| formula | space group | case | theory | result |
|---|---|---|---|---|
| MoReS2Te2 | No. 31 | - | r2SCAN+D3(BJ) | formation energy -0.42 eV/atom |
| Bi4AsTe4I | No. 12 | +3% biaxial strain in the (100) plane, other dimensions held | PET-OMat-S+D3(BJ) (machine-learned potential) | energy relative to the unstrained cell 15.34 meV/atom; mean in-plane stress, positive in tension 2.278 GPa |
| TiSiO4 | No. 65 | - | HSE06 hybrid DFT | calculated smallest direct gap 2.696 eV |
| TaWC | P3m1 | - | DFT (PBEsol) | formation energy -0.39 eV/atom |
| ordered SnS1.75Se0.25 | No. 160 | - | DFT-LDA | elastic constant C33 93.63 GPa; elastic constant C44 25.74 GPa; Poisson's ratio (Hill average) 0.237; longitudinal speed of sound in a polycrystal 4.141 km/s; transverse speed of sound in a polycrystal 2.429 km/s; elastic Debye temperature 282.5 K |
| D022 TiAl3 | - | - | DFT (PBEsol) | volume 15.6 Å³/atom |
| RbZn2AsSe | No. 119 | - | DFT (PBEsol) | density 4.393 g/cm³; mean distance to the nearest neighbour 2.564 Å; lattice constant a 4.497 Å; lattice constant c 13.84 Å; mean distance from the Zn site to its 3 nearest neighbours 2.456 Å |
| Ni3In3Sb2 | No. 25 | - | DFT (PBE) | density of states within about 0.2 eV of the Fermi level 0.629 states/eV per atom |